| formula | space group | functional | cell volume per atom [Å3/atom] |
|---|---|---|---|
| EuIrBi | No. 62 | DFT-PBE | 24.2 |